Task: estimate the LAK ΔSCF on r2SCAN geometries result for an O atom (neighbours Zn at 1.89 Å (which has 4 O), Zn at 1.98 Å (4 O), Zn at 2.04 Å (3 O), Zn at 2.14 Å (4 O); 2.98 Å from the defect) at interstitial H (charge -1; as H on metal; nearest metals Zn at 1.6 Å, Zn at 1.8 Å, Ga at 3.2 Å, Ga at 3.4 Å and Zn at 3.5 Å) in amorphous Ga-Zn-O with Ga:Zn = 1:2 (remark: not checked against measurements; a learned potential made the glass; usually not the lowest form at this charge; includes a lasting rearrangement of the glass; without the cell's charged background, about 0.2 eV higher per unit of positive charge).
Answer: oxygen 1s core-level binding energy minus its mean value in the film without defects -0.34 eV

Q: What does r2SCAN ΔSCF on HSE06 geometries give for an O atom (bonded to 1 Si at 1.64 Å, 1 Zr at 2.18 Å and 1 Hf at 2.35 Å; 3.9 Å from the defect's centre; 0.3 Å into the orthorhombic Hf0.5Zr0.5O2 from the interface) at an O vacancy with added 2 H (charge -2; 0.1 Å into the amorphous SiO2 from the interface) in a stack of orthorhombic Hf0.5Zr0.5O2(100)/amorphous SiO2 stack (remark: atoms' shifts narrowly missed their lab check; one small model of the interface; the alloy is an ordered stand-in)?
A: The O 1s core-level shift relative to the same atom in the defect-free structure is -0.45 eV.

Task: estimate the HSE06 ΔSCF on r2SCAN geometries result for Ge on La's site next to Ge on La's site in hexagonal La2O3 (P-3m1) (charge 0, atom: O with 2 Ge at 1.82 to 2.07 Å and 2 La at 2.63 Å, 1.8 Å from the defect) (remark: such values missed their lab check).
Answer: ΔEB(O 1s) relative to the same site in the perfect lattice 1.32 eV and O 1s core-level shift with respect to the site-averaged pristine bulk value 1.45 eV

Task: estimate the HSE06 ΔSCF on r2SCAN geometries result for an O atom (neighbours Ga at 1.83 Å (which has 4 O), Ga at 1.92 Å (3 O), In at 2.14 Å (6 O); 3.02 Å from the defect) at an O vacancy holding one H (charge -1; as H on metal; the missing O was bonded to 1 In and 2 Ga; nearest metals Ga at 1.3 Å, Ga at 1.8 Å, In at 2.4 Å, Ga at 3.1 Å and Ga at 3.6 Å) in amorphous In-Ga oxide (In:Ga = 1:5) (remark: not checked against measurements; a learned potential made the glass; the structure isn't a minimum in HSE06; it may ionize in a larger cell; metals trap two of the electrons, and in HSE06 such forms are almost never as stable as charge +1; without the cell's charged background, about 0.2 eV higher per unit of positive charge).
Answer: oxygen 1s core-level binding energy minus its mean value in the film without defects -1.10 eV

Q: What does HSE06 ΔSCF on r2SCAN geometries give for an O atom (neighbours In at 2.03 Å (which has 5 O), In at 2.13 Å (5 O), In at 2.20 Å (6 O); 2.76 Å from the defect) at an O vacancy (charge +2; the missing O was bonded to 1 In and 1 Ga; nearest metals In at 2.3 Å, Zn at 2.9 Å, Ga at 3.1 Å, In at 3.2 Å and In at 3.3 Å) in amorphous InGaZnO4 generated with a cooling rate of 3 K/ps (remark: not checked against measurements; a learned potential made the glass; includes a lasting rearrangement of the glass; without the cell's charged background, about 0.2 eV higher per unit of positive charge)?
A: The oxygen 1s core-level binding energy minus its mean value in the film without defects is -0.13 eV.

Task: estimate the r2SCAN ΔSCF on HSE06 geometries result for an O atom (bonded to 1 Si at 1.64 Å and 2 Hf at 2.30 to 2.31 Å; 3.3 Å from the defect's centre; 0.9 Å into the amorphous HfO2 from the interface) at interstitial H (charge +1; 0.9 Å into the amorphous SiO2 from the interface) in a stack of all-amorphous HfO2-on-SiO2 stack (remark: atoms' shifts narrowly missed their lab check; one small model of the interface).
Answer: O 1s core-level shift relative to the same atom in the defect-free structure 0.24 eV

Q: What does r2SCAN ΔSCF give for the complex formed by a F-for-O substitution and a Mg-for-Ti substitution in rutile (TiO2) (charge -1, atom: O with 2 Ti at 1.85 to 1.89 Å and 1 Mg at 2.04 Å, 2.0 Å from the defect) (remark: such values missed their lab check)?
A: The O 1s core-level shift relative to the perfect crystal is -0.18 eV, the O 1s BE shift due to initial-state effects, relative to the perfect lattice is -0.30 eV and the ΔEB(O 1s) due to final-state effects (vs. the pristine host) is 0.12 eV.

Task: estimate the r2SCAN ΔSCF result for the complex formed by a N-for-O substitution and an O vacancy in tetragonal SnO (charge +1, atom: O with 4 Sn at 2.15 to 2.42 Å, 2.4 Å from the defect) (remark: such values missed their lab check).
Answer: O 1s core-level shift relative to the perfect crystal 0.19 eV, O 1s BE shift due to initial-state effects, relative to the perfect lattice 0.34 eV and ΔEB(O 1s) due to final-state effects (vs. the pristine host) -0.15 eV

Q: What does r2SCAN ΔSCF give for an O atom (bonded to 2 Si at 1.61 to 1.65 Å with an angle of 144°; 2.7 Å from the defect's centre; 4.7 Å into the amorphous SiO2 from the electrode's outer plane) at N on O's site (2.1 Å into the amorphous SiO2 from the electrode's outer plane) in a stack of a-HfO2/a-SiO2 between TiN(001) electrodes with 1.7 extra O atoms per nm² (remark: atoms' shifts narrowly missed their lab check; one small model of the interface; the stack has a lower, rebuilt form; the shift's zero is unsure by a few tenths of an eV; includes this model's interface dipole)?
A: The ΔBE(O 1s) vs. the defect-free a-HfO2 average at 3–5.5 Å from the metal is 0.77 eV.

Task: estimate the r2SCAN ΔSCF result for the complex formed by a C-for-Al substitution and a Ca-for-Al substitution in α-Al2O3 (R-3c, rhombohedral) (charge 0, atom: O with 1 C at 1.25 Å, 1 Al at 2.13 Å and 1 Ca at 2.14 Å, 1.3 Å from the defect) (remark: such values missed their lab check).
Answer: O 1s core-level shift relative to the perfect crystal 2.02 eV, O 1s BE shift due to initial-state effects, relative to the perfect lattice 1.93 eV and ΔEB(O 1s) due to final-state effects (vs. the pristine host) 0.09 eV

Task: estimate the r2SCAN ΔSCF result for the complex formed by a Sc-for-Hf substitution and an O vacancy in monoclinic HfO2 (charge -1, on the O site with 4 Hf at 2.14 to 2.25 Å, atom: O with 2 Hf at 2.02 to 2.10 Å and 1 Sc at 2.06 Å, 2.1 Å from the defect) (remark: such values missed their lab check).
Answer: ΔEB(O 1s) relative to the same site in the perfect lattice -0.58 eV, O 1s core-level shift with respect to the site-averaged pristine bulk value -0.83 eV, initial-state term of ΔEB(O 1s) (defective minus perfect crystal, same site) -0.50 eV and final-state contribution to the O 1s core-level shift relative to the same site in the perfect crystal -0.08 eV

Task: estimate the LAK ΔSCF on r2SCAN geometries result for an O atom (neighbours In at 2.08 Å (which has 5 O), In at 2.21 Å (5 O), Zn at 2.22 Å (6 O), In at 2.40 Å (5 O)) in amorphous In-Ga-Zn oxide (In:Ga:Zn = 5:1:6) (defect-free, quenched sample 7) (remark: not checked against measurements; a learned potential made the glass).
Answer: oxygen 1s core-level binding energy minus its mean value in the film without defects -0.16 eV